## bare, unpassivated (110) RuAl, surface Ru atom (bonded to 6 Al and 4 Ru, and to O of the adsorbate; level with the adsorbate-free surface's top heavy atom; one of 2 alike) beside adsorbed atomic O, θ = 1.00 nm⁻²
RPBE ΔSCF on r2SCAN+rVV10 geometries results
remark: its lab check passed, but had no case like this
ΔBE(Ru 3d5/2) vs. the substrate peak: 0.34 eV